| formula | symmetry | method | optical absorption edge at 1 μm⁻¹ (direct transitions only) [eV] | computed absorption onset energy minus bandgap [eV] | optical absorption edge at 10 μm⁻¹ (direct transitions only) [eV] | direct absorption coefficient at 589 nm [per μm] | maximum theoretical PV efficiency for a 0.5-micrometer-thick absorber (direct absorption only) [%] |
|---|---|---|---|---|---|---|---|
| V2O5 | P1, no. 1 | r2SCAN+rVV10 shifted to the HSE06 gap | 4.00 | 0.22 | 4.09 | 0.00 | 0.0 |
| Na3CoH6 | Pnma, no. 62 | r2SCAN shifted to the HSE06 gap | 4.68 | 0.21 | 6.30 | 0.00 | 0.0 |
| Li3Y2AlS6 | C2/m, no. 12 | r2SCAN shifted to the HSE06 gap | 3.46 | 0.61 | 3.74 | 0.00 | 1.2 |
| Ba2SrS3 | Immm, no. 71 | r2SCAN+rVV10 shifted to the HSE06 gap | 3.38 | 0.20 | 3.69 | 0.00 | 1.7 |
| Na2Pb3Br8 | C2/m, no. 12 | r2SCAN+rVV10 shifted to the HSE06 gap | 3.94 | 0.13 | 4.34 | 0.00 | 0.1 |
| NaZr2VF11 | C2/m, no. 12 | r2SCAN+U shifted to the HSE06 gap | 3.17 | 0.01 | 3.57 | 0.00 | 2.6 |
| CsCdBr2F | P4/mmm | r2SCAN+rVV10 shifted to the HSE06 gap | 3.43 | 0.59 | 5.00 | 0.00 | 1.2 |
| Na2CeNiF8 | P-1, no. 2 | r2SCAN+U shifted to the HSE06 gap | 3.17 | 0.18 | 4.44 | 0.00 | 2.8 |